Calculated properties

- Mg4Co (C2/c, #15): PBEsol cell parameter a 7.872 Å, length of lattice vector b 12.58 Å, c 5.101 Å
- ordered Sn0.375Ge0.625 (Cm, #8), neutral missing Ge atom (site 4 of 5), 32 atoms/cell: HSE06 electronic density of states near the Fermi level (within about 0.4 eV) 0.154 states/eV per atom
- CsAcTe2 (R-3m, #166), (11-20) surface plane, t_film = 9.7 Å: HSE06 calculated band gap 2.61 eV
- Pt4PdNi5 (P4/mmm, #123), (101) surface plane, t_film = 10.6 Å: vdW-DF2 (remark: doubtful: it includes the strain energy of another functional's geometry) specific surface energy 1.22 J/m2
- CsHg2GaSe4, (001)-oriented film, ~9 Å thick, indexed on the ordered crystal's axes, outermost Hg replaced by Cd: HISS ionization potential (IP) 6.43 eV
- Fe5Rh, (100)-oriented film, ≈13-Å-thick layer: r2SCAN work function Φ 3.69 eV
- Mg2WPd9 (P4/mmm, #123), Sn on the Mg site, 1-in-8 replacement: r2SCAN+SOC electronic density of states near the Fermi level (within about 0.4 eV) 0.556 states/eV per atom
- Zr6CuAs2 (P-62m), (10-10) surface, 19.2 Å film: PBEsol electronic density of states near the Fermi level (within about 0.2 eV) 1.009 states/eV per atom
- SrRhNiGa2 (I-4m2), neutral Sr-on-Rh antisite, 25-atom cell: PBEsol electronic density of states near the Fermi level (within about 0.4 eV) 0.568 states/eV per atom
- V2SnPtS7Te (Cm, #8): LDA electronic density of states near the Fermi level (within about 0.4 eV) 0.578 states/eV per atom, spin polarization near EF 25.21 %, largest single-site spin moment (m_max) 0.844 Bohr magnetons
- Zr5Sn3C (P63/mcm), neutral Zr vacancy (17-fold site), 36-atom cell: LDA (remark: doubtful: the average over energy may be far from the value at the Fermi level itself, and can even change the other way) electronic density of states near the Fermi level (within about 0.4 eV) 0.596 states/eV per atom
- Li3TaO4 (trilithium tantalate) (P2/c, #13), neutral missing Li atom (site 4 of 6), 48 atoms/cell: PBEsol (remark: doubtful: the cell isn't fully relaxed) net spin magnetic moment per cell 0.959 Bohr magnetons, largest single-site spin moment (m_max) 0.132 Bohr magnetons